Simulation summary

With PBE, we obtain for CoAg$_2$Cu (Pmm2) (+3% (001) biaxial strain) (remark: doubtful) a mean Fermi velocity of 2.595 10⁵ m/s.